Simulation summary

| compound | system | theory | remark | result |
|---|---|---|---|---|
| interstitial N in a metal/insulator/metal stack of amorphous Al2O3 between Mo(110) electrodes, with 6.2 more O per nm² | distance to the outermost electrode plane 1.3 Å, interface 1, sheet density 8.9×10¹³ cm⁻² | DFT (PBEsol) | one site in one model; the defect moves or rebonds away from this site | change in the electrode's Bader electron count caused by the defect -1.11; Bader charge of the N atom -1.50 e |
| N_O in the TiN(001)–m-ZrO2(010)–TiN(001) capacitor stack | 3.4 Å from the electrode's outer plane at interface 1, in the monoclinic ZrO2, at a site bonded to 1 Ti + 2 Zr, 9.2×10¹³ per cm² | LAK | one site in one model; the defect moves or rebonds away from this site | change in the electrode's Bader electron count caused by the defect -0.35; Bader charge of the N atom -1.70 e |
| N replacing O in the TaN(001) / a-Al2O3 / TaN(001) stack | mixed Al/Ta site (2 Al, 1 Ta), 2.1 Å from the electrode's outermost plane at interface 1, 8.0×10¹³ cm⁻² | DFT (r2SCAN) | one site in one model | change in the electrode's Bader electron count caused by the defect -0.46; distance from the N atom to its nearest bonded neighbour, Al 1.88 Å; Bader charge of the N atom -2.15 e |
| H_O in the Ru(0001)/a-Al2O3/Ru(0001) stack | mixed Al/Ru site (2 Al, 1 Ru), 1.1 Å from the electrode's outermost plane at interface 1, 10.5×10¹³ cm⁻² | hybrid DFT (HSE06) | one site in one model; the defect moves or rebonds away from this site; run without spin | change in the electrode's Bader electron count caused by the defect 0.93; Bader charge of the H atom -0.30 e |
| interstitial F in a stack of orthorhombic Hf0.5Zr0.5O2 between W(001) electrodes with 6.0 more O per nm² | 2.5 Å from the electrode's outer plane at interface 1, 7.5×10¹³ per cm² | LAK | one site in one model; the defect moves or rebonds away from this site | change in the electrode's Bader electron count caused by the defect -0.57; Bader charge of the F atom -0.81 e |
| O vacancy in an Pt(111)/monoclinic HfO2(010)/Pt(111) stack | mixed Hf/Pt site (2 Hf, 1 Pt), 2.1 Å from the electrode's outermost plane at interface 1, 9.4×10¹³ cm⁻² | hybrid DFT (HSE06) | one site in one model; run without spin | change in the electrode's Bader electron count caused by the defect 0.91 |
| interstitial H in a stack of orthorhombic Hf0.5Zr0.5O2 between TiN(111) electrodes | 8.0 Å from the electrode's outer plane at interface 1, in the orthorhombic Hf0.5Zr0.5O2, 6.3×10¹³ per cm² | DFT (r2SCAN) | one site in one model | change in the electrode's Bader electron count caused by the defect 0.10; Bader charge of the H atom -0.56 e; distance from the H atom to its nearest bonded neighbour, Zr 2.13 Å |
| N_i in an a-HfO2 stack with TaN(001) electrodes on both sides | distance to the outermost electrode plane 2.1 Å, interface 1, sheet density 8.0×10¹³ cm⁻² | LAK | one site in one model; unstable Bader basins | change in the electrode's Bader electron count caused by the defect -1.07; Bader charge of the N atom -1.80 e |